* surface of amorphous InGaZnO4, initially clean, on which O atoms at an areal density of 7.7 nm⁻² have each been replaced with 2 Cl, cell area 1.16 nm²: r2SCAN+rVV10 (remark: a rebuilt layer, which a real surface needn't reach; from a provisional projection; one patch of a glass that a learned potential made) average Ga-O back-bond ICOHP before surface modification (bonds that stay intact, surface Ga that receives 1 added Cl) -5.89 eV, back-bond strength as mean ICOHP after modification, intact Ga–O bonds of surface Ga bonded to 1 added Cl -5.72 eV
* hydroxylated monoclinic HfO2(001) with a bridging OH coverage of 7.6 per nm², in which 3.8 OH per nm² have been replaced by F, cell area 1.05 nm²: r2SCAN+rVV10 (remark: from a provisional projection) average Hf-O back-bond ICOHP before surface modification (bonds that stay intact, surface Hf that receives 1 added F) -4.76 eV, back-bond strength as mean ICOHP after modification, intact Hf–O bonds of surface Hf bonded to 1 added F -4.78 eV
* hydroxylated anatase-phase TiO2(001), 4.7 terminal OH per nm², after adsorbing 0.8 HCl per nm², cell area 1.28 nm²: r2SCAN+rVV10 (remark: a rebuilt layer, which a real surface needn't reach; from a provisional projection) average Ti-O back-bond ICOHP before surface modification (bonds that stay intact, surface Ti that receives 1 added Cl) -3.85 eV, back-bond strength as mean ICOHP after modification, intact Ti–O bonds of surface Ti bonded to 1 added Cl -3.95 eV